Computed values

With r2SCAN+rVV10, we obtain for the band of the Si-O stretch of OH bonded to Si (mixed with the motion of the slab's own bonds; bend of OH bonded to Si; the lower in wavenumber of 2 such; 2 modes per cell) at the reacting site after the step O-Hf(C5H5)2Cl* + H2O → O-Hf(C5H5)2(OH)* + HCl (earlier: HfCp2Cl2 binds at O-H and loses Cl as HCl) on (101)-oriented alpha-cristobalite SiO₂ with 4.9 Q3 Si-OH surface sites per nm² (1.6 nm² cell) (remark: the product may have lower forms) a mean length of the stretching bonds of 1.633 Å, a Cartesian force constant between the bond's two atoms (along the bond) of 26.0 eV/Å² and a share of the named motion in the band of 56 %.
With rev-vdW-DF2, we obtain for the band of the antisymmetric Hf-O stretch of O bonded to three Hf (mixed with the skeletal bend at Hf bonded to seven O; antisymmetric Hf-O stretch of O bonded to two Hf; one mode per cell) at the reacting site before the step (O)2HfCl2* + H2O → (O)2HfCl(OH)* + HCl (earlier: HfCl4 binds at O-H and loses Cl as HCl, then the grafted group loses Cl as HCl to another O-H) on hydroxylated monoclinic HfO₂(1̄11) with terminal and bridging OH densities of 2.3 and 2.3 nm⁻² respectively (1.3 nm² cell) a mean length of the stretching bonds of 2.054 Å.
Calculations on the band of the Si-N stretch of NH2 bonded to Si (2 modes per cell) at the reacting site after the step N-H* + HfCl4 → N-HfCl3* + HCl on Si(100)-(2×1), with one NH2 and one H on each dimer, and every NH2 on the same side of the row (1.2 nm² cell) with rev-vdW-DF2 (remark: the product may have lower forms) yield a mean length of the stretching bonds of 1.761 Å.
Calculations on the band of the C-C stretch of CH3 bonded to C (mixed with the rock of CH3 bonded to C; the highest in wavenumber of 3 such; 4 modes per cell) at the reacting site after the step Hf(NEtMe)4 → Hf(NEtMe)3* + NEtMe* on bare beta-Si₃N₄ (0001) (1.5 nm² cell) with rev-vdW-DF2 (remark: the product may have lower forms) yield a mean length of the stretching bonds of 1.531 Å.
With r2SCAN+rVV10, we obtain for the band of the C-C stretch of CH3 bonded to C (mixed with the rock of CH3 bonded to C; the lower in wavenumber of 2 such; 2 modes per cell) at the reacting site after the step O-H* + Si(OEt)4 → O-Si(OEt)3* + EtOH on amorphous InGaZnO₄ with a surface OH density of 6.9 nm⁻² (1.2 nm² cell) (remark: one small patch, and a learned potential made the glass; the product may have lower forms) a mean length of the stretching bonds of 1.512 Å, a Cartesian force constant between the bond's two atoms (along the bond) of 19.5 eV/Å² and a share of the named motion in the band of 36 %.